First-principles data

Q: What does DFT (PBE) give for palladium [Fm-3m, #225]?
A: The DOS within ~0.2 eV of EF is 2.264 states/eV per atom, the average band velocity magnitude at EF is 2.770 10⁵ m/s, the GH is 46.51 GPa, the Hill-averaged Young's modulus is 127.8 GPa, the elastic modulus C11 is 202.6 GPa and the elastic modulus C12 is 151.6 GPa.
Experimentally, it has a shear modulus of 43.44 GPa (fcc (A1)), a Young's modulus of 117 GPa (cold worked), a C11 of 227.1 GPa (fcc, 298 K) and a C12 of 176.04 GPa (fcc, single crystal, 300 K, adiabatic).